RPBE predicts that titanium nitride (Fm-3m) (uniaxial tension along [100] superimposed on a constant hydrostatic pressure of 4 GPa, other stress components relaxed, stress and strain relative to the hydrostatic state) has a true tensile stress (at 1% tensile strain) of 5.15 GPa, a true tensile stress (at 2.5% tensile strain) of 11.7 GPa, a true tensile stress (at 5% tensile strain) of 20.2 GPa and a true tensile stress (at 7.5% tensile strain) of 26.2 GPa.

r²SCAN gives an ordered alloy with Y on 1 of 8 Ga sites in GaAs (F-43m) (neutral Ga7YAs8 cell of symmetry F-43m, in tension along [111], other stresses relaxed) a true tensile stress (at 1% tensile strain) of 0.88 GPa, a true tensile stress (at 2.5% tensile strain) of 2.24 GPa, a true tensile stress (at 5% tensile strain) of 4.40 GPa, a true tensile stress (at 7.5% tensile strain) of 6.32 GPa, a true tensile stress (at 10% tensile strain) of 7.79 GPa and a true tensile stress (at 12.5% tensile strain) of 8.37 GPa.

RPBE gives TaN (P-6m2) (WC-type structure, in uniaxial strain normal to (0001), lateral lattice held) (remark: past the first instability in r2SCAN) a true tensile stress (at 33% tensile strain) of 101.5 GPa, a true tensile stress (at 36% tensile strain) of 99.9 GPa and a true tensile stress (at 39% tensile strain) of 96.7 GPa.

PBEsol predicts that cobalt disilicide (Fm-3m) (fluorite phase, relaxed tensile test along [111], constant confining pressure of 8 GPa, σ and ε referenced to the hydrostatically compressed crystal) has a true tensile stress (at 10% tensile strain) of 15.0 GPa, a true tensile stress (at 12.5% tensile strain) of 19.1 GPa, a true tensile stress (at 15% tensile strain) of 24.0 GPa, a true tensile stress (at 17.5% tensile strain) of 28.3 GPa, a true tensile stress (at 20% tensile strain) of 32.0 GPa and a true tensile stress (at 22.5% tensile strain) of 35.0 GPa.

RPBE gives zinc oxide (P63mc) (WZ, [0001] tension, other σij = 0) a true tensile stress (at 13.8% tensile strain) of 16.9 GPa and a true tensile stress (at 15% tensile strain) of 10.8 GPa.

r²SCAN predicts that an ordered alloy with B on 1 of 16 Si sites in Si (Fd-3m) (neutral Si15B cell of symmetry F-43m, in tension along [111], other stresses relaxed) has a true tensile stress (at 1% tensile strain) of 1.67 GPa, a true tensile stress (at 2.5% tensile strain) of 4.14 GPa, a true tensile stress (at 5% tensile strain) of 8.35 GPa, a true tensile stress (at 7.5% tensile strain) of 12.4 GPa, a true tensile stress (at 10% tensile strain) of 16.0 GPa and a true tensile stress (at 12.5% tensile strain) of 18.9 GPa.

PBEsol gives silica (P3121) (α-quartz phase, tensile loading in the [2-1-10] direction, remaining stresses relaxed to zero) (remark: past the peak, where the crystal may have given way; past the first instability in r2SCAN) a true tensile stress (at 36.2% tensile strain) of 35.5 GPa.

PBEsol gives molybdenum (Im-3m) (one-dimensional strain normal to (111), laterally clamped) (remark: past the first instability in r2SCAN) a true tensile stress (at 15% tensile strain) of 36.4 GPa, a true tensile stress (at 18% tensile strain) of 39.4 GPa, a true tensile stress (at 21% tensile strain) of 42.0 GPa, a true tensile stress (at 24% tensile strain) of 44.0 GPa, a true tensile stress (at 27% tensile strain) of 45.5 GPa and a true tensile stress (at 30% tensile strain) of 46.3 GPa.

PBEsol predicts that carbon (Fd-3m) (uniaxial tension along [100] superimposed on a constant hydrostatic pressure of 4 GPa, other stress components relaxed, stress and strain relative to the hydrostatic state) has a true tensile stress (at 1% tensile strain) of 10.5 GPa, a true tensile stress (at 2.5% tensile strain) of 25.9 GPa, a true tensile stress (at 5% tensile strain) of 50.8 GPa, a true tensile stress (at 7.5% tensile strain) of 74.4 GPa, a true tensile stress (at 10% tensile strain) of 96.6 GPa and a true tensile stress (at 12.5% tensile strain) of 117.3 GPa.

PBEsol predicts that copper (Fm-3m) (constant hydrostatic P = −2 GPa, tension ∥ [100], other σij relaxed, σ and ε referenced to the state under P alone) has a true tensile stress (at 1% tensile strain) of 0.88 GPa, a true tensile stress (at 2.5% tensile strain) of 2.30 GPa, a true tensile stress (at 5% tensile strain) of 4.96 GPa, a true tensile stress (at 7.5% tensile strain) of 7.74 GPa and a true tensile stress (at 10% tensile strain) of 10.5 GPa.

r²SCAN predicts that indium antimonide (F-43m) (tensile loading in the [110] direction, uniaxial stress state) has a true tensile stress (at 15% tensile strain) of 6.14 GPa, a true tensile stress (at 17.5% tensile strain) of 6.62 GPa, a true tensile stress (at 20% tensile strain) of 6.91 GPa, a true tensile stress (at 22.5% tensile strain) of 6.92 GPa, a true tensile stress (at 23.8% tensile strain) of 6.88 GPa and a true tensile stress (at 25% tensile strain) of 6.54 GPa.

r²SCAN predicts that an ordered alloy with Si substituting for 1 of 2 Ge atoms in germanium (Fd-3m) (charge-neutral GeSi cell with F-43m symmetry, under [111] uniaxial tensile stress, remaining stresses zero) has a true tensile stress (at 15% tensile strain) of 17.5 GPa, a true tensile stress (at 17.5% tensile strain) of 17.9 GPa, a true tensile stress (at 20% tensile strain) of 17.7 GPa and a true tensile stress (at 22.5% tensile strain) of 16.7 GPa.

r²SCAN gives an ordered alloy with Sb substituting for 1 of 8 N atoms in aluminum nitride (P63mc) (wurtzite, charge-neutral Al8N7Sb supercell, space group P3m1, uniaxial tension along [0001], other stress components relaxed) a true tensile stress (at 1% tensile strain) of 3.21 GPa, a true tensile stress (at 2.5% tensile strain) of 7.85 GPa, a true tensile stress (at 5% tensile strain) of 14.8 GPa, a true tensile stress (at 7.5% tensile strain) of 20.3 GPa, a true tensile stress (at 8.8% tensile strain) of 21.9 GPa and a true tensile stress (at 9.4% tensile strain) of 22.1 GPa.

r²SCAN gives MoSi2 (I4/mmm) (C11b structure, in tension along [111], other stresses relaxed) a true tensile stress (at 1% tensile strain) of 4.85 GPa, a true tensile stress (at 2.5% tensile strain) of 11.6 GPa, a true tensile stress (at 5% tensile strain) of 21.2 GPa, a true tensile stress (at 7.5% tensile strain) of 28.4 GPa and a true tensile stress (at 10% tensile strain) of 33.8 GPa.

PBEsol predicts that STO (Pm-3m) (cubic perovskite structure, in tension along [111], other stresses relaxed) (remark: in r2SCAN the structure is unstable, or nearly so, even before it's strained) has a true tensile stress (at 15% tensile strain) of 33.2 GPa, a true tensile stress (at 17.5% tensile strain) of 37.2 GPa, a true tensile stress (at 20% tensile strain) of 40.9 GPa, a true tensile stress (at 22.5% tensile strain) of 44.1 GPa, a true tensile stress (at 25% tensile strain) of 47.0 GPa and a true tensile stress (at 27.5% tensile strain) of 49.6 GPa.

PBEsol gives an ordered alloy with Sc substituting for 1 of 6 Ga atoms in gallium nitride (P63mc) (wurtzite, charge-neutral Ga5ScN6 supercell, space group P31m, uniaxial tension along [0001], other stress components relaxed) a true tensile stress (at 1% tensile strain) of 2.50 GPa, a true tensile stress (at 2.5% tensile strain) of 6.38 GPa, a true tensile stress (at 5% tensile strain) of 12.8 GPa, a true tensile stress (at 7.5% tensile strain) of 18.9 GPa, a true tensile stress (at 10% tensile strain) of 24.3 GPa and a true tensile stress (at 12.5% tensile strain) of 28.4 GPa.

RPBE gives titanium disilicide (Fddd) (C54 phase, lattice parameters b < a < c, loaded normal to the (001) planes, cell laterally clamped) (remark: past the first instability in r2SCAN) a true tensile stress (at 12% tensile strain) of 25.1 GPa, a true tensile stress (at 15% tensile strain) of 26.7 GPa, a true tensile stress (at 18% tensile strain) of 27.8 GPa, a true tensile stress (at 21% tensile strain) of 28.4 GPa, a true tensile stress (at 24% tensile strain) of 28.4 GPa and a true tensile stress (at 27% tensile strain) of 27.8 GPa.

RPBE predicts that RuAl (Pm-3m) (in tension along [211], other stresses relaxed) has a true tensile stress (at 1% tensile strain) of 2.60 GPa, a true tensile stress (at 2.5% tensile strain) of 6.16 GPa, a true tensile stress (at 5% tensile strain) of 11.3 GPa, a true tensile stress (at 7.5% tensile strain) of 15.3 GPa, a true tensile stress (at 10% tensile strain) of 18.5 GPa and a true tensile stress (at 12.5% tensile strain) of 20.9 GPa.

PBEsol predicts that indium phosphide (F-43m) (uniaxial tension along [100] superimposed on a constant hydrostatic pressure of 8 GPa, other stress components relaxed, stress and strain relative to the hydrostatic state) (remark: past the first instability in r2SCAN) has a true tensile stress (at 32.5% tensile strain) of 18.7 GPa.

r²SCAN gives tungsten disilicide (I4/mmm) (C11b-type, uniaxial deformation normal to the (110) plane, zero transverse strain) a true tensile stress (at 1.2% tensile strain) of 5.77 GPa, a true tensile stress (at 3% tensile strain) of 13.4 GPa, a true tensile stress (at 6% tensile strain) of 23.6 GPa and a true tensile stress (at 9% tensile strain) of 31.1 GPa.

PBEsol predicts that tantalum (Im-3m) (tensile loading in the [221] direction, uniaxial stress state) has a true tensile stress (at 1% tensile strain) of 1.98 GPa, a true tensile stress (at 2.5% tensile strain) of 4.76 GPa, a true tensile stress (at 5% tensile strain) of 8.92 GPa, a true tensile stress (at 7.5% tensile strain) of 11.4 GPa, a true tensile stress (at 10% tensile strain) of 13.1 GPa and a true tensile stress (at 12.5% tensile strain) of 15.4 GPa.

RPBE gives Si3N4 (P63/m) (β-Si3N4-type structure, in uniaxial strain normal to (0001), lateral lattice held) a true tensile stress (at 18% tensile strain) of 50.5 GPa, a true tensile stress (at 21% tensile strain) of 52.8 GPa, a true tensile stress (at 24% tensile strain) of 53.8 GPa, a true tensile stress (at 27% tensile strain) of 54.1 GPa, a true tensile stress (at 30% tensile strain) of 53.7 GPa and a true tensile stress (at 33% tensile strain) of 52.7 GPa.

PBEsol predicts that indium (I4/mmm) (body-centred tetragonal structure, in tension along [001], other stresses relaxed) (remark: in r2SCAN the structure is unstable, or nearly so, even before it's strained) has a true tensile stress (at 45% tensile strain) of 5.59 GPa and a true tensile stress (at 47.5% tensile strain) of 5.51 GPa.

r²SCAN predicts that aluminum oxide (R-3c) (corundum-type, uniaxial strain ⊥ (0001), laterally clamped) (remark: past the first instability in r2SCAN) has a true tensile stress (at 15% tensile strain) of 58.6 GPa, a true tensile stress (at 18% tensile strain) of 63.4 GPa and a true tensile stress (at 21% tensile strain) of 61.6 GPa.

PBEsol predicts that tungsten (Im-3m) (one-dimensional strain normal to (100), laterally clamped) (remark: past the first instability in r2SCAN) has a true tensile stress (at 18% tensile strain) of 49.9 GPa, a true tensile stress (at 21% tensile strain) of 52.3 GPa, a true tensile stress (at 24% tensile strain) of 53.9 GPa, a true tensile stress (at 27% tensile strain) of 54.7 GPa, a true tensile stress (at 30% tensile strain) of 54.7 GPa and a true tensile stress (at 33% tensile strain) of 54.2 GPa.

r²SCAN predicts that ruthenium (P63/mmc) (uniaxial tension along [0001] superimposed on a constant hydrostatic pressure of 4 GPa, other stress components relaxed, stress and strain relative to the hydrostatic state) has a true tensile stress (at 1% tensile strain) of 6.03 GPa, a true tensile stress (at 2.5% tensile strain) of 14.5 GPa, a true tensile stress (at 5% tensile strain) of 27.2 GPa and a true tensile stress (at 7.5% tensile strain) of 37.7 GPa.

r²SCAN gives SiC (F-43m) (in tension along [110], other stresses relaxed) a true tensile stress (at 30% tensile strain) of 57.0 GPa, a true tensile stress (at 32.5% tensile strain) of 56.9 GPa, a true tensile stress (at 35% tensile strain) of 56.4 GPa and a true tensile stress (at 37.5% tensile strain) of 55.4 GPa.

r²SCAN gives nickel (Fm-3m) (tensile loading in the [110] direction, uniaxial stress state) a true tensile stress (at 1% tensile strain) of 2.83 GPa, a true tensile stress (at 2.5% tensile strain) of 6.14 GPa, a true tensile stress (at 5% tensile strain) of 9.88 GPa, a true tensile stress (at 6.2% tensile strain) of 10.8 GPa, a true tensile stress (at 7.5% tensile strain) of 11.4 GPa and a true tensile stress (at 8.5% tensile strain) of 11.6 GPa.

RPBE gives titanium (P63/mmc) (tensile loading in the [2-1-10] direction, uniaxial stress state) (remark: in r2SCAN the structure is unstable, or nearly so, even before it's strained; sensitive to the electronic smearing) a true tensile stress (at 1% tensile strain) of 1.15 GPa, a true tensile stress (at 2.5% tensile strain) of 2.61 GPa, a true tensile stress (at 5% tensile strain) of 3.88 GPa, a true tensile stress (at 6.2% tensile strain) of 3.99 GPa, a true tensile stress (at 7.5% tensile strain) of 3.94 GPa and a true tensile stress (at 10% tensile strain) of 3.78 GPa.

r²SCAN gives iron (Im-3m) (tensile loading in the [100] direction, uniaxial stress state) (remark: functionals differ widely for this metal) a true tensile stress (at 1% tensile strain) of 1.04 GPa, a true tensile stress (at 2.5% tensile strain) of 2.54 GPa, a true tensile stress (at 5% tensile strain) of 4.44 GPa, a true tensile stress (at 7.5% tensile strain) of 6.12 GPa, a true tensile stress (at 10% tensile strain) of 7.56 GPa and a true tensile stress (at 12.5% tensile strain) of 8.39 GPa.

RPBE predicts that BaTiO3 (P4mm) (tetragonal perovskite structure, in tension along [110], other stresses relaxed) (remark: in r2SCAN the structure is unstable, or nearly so, even before it's strained) has a true tensile stress (at 15% tensile strain) of 24.6 GPa, a true tensile stress (at 17.5% tensile strain) of 27.6 GPa, a true tensile stress (at 20% tensile strain) of 30.2 GPa, a true tensile stress (at 22.5% tensile strain) of 32.5 GPa, a true tensile stress (at 25% tensile strain) of 34.6 GPa and a true tensile stress (at 27.5% tensile strain) of 36.3 GPa.

PBEsol predicts that gold (Fm-3m) (tensile loading in the [110] direction, uniaxial stress state) (remark: so low a stress is rough, and there may be a later peak) has a true tensile stress (at 7.5% tensile strain) of 1.26 GPa and a true tensile stress (at 10% tensile strain) of 1.01 GPa.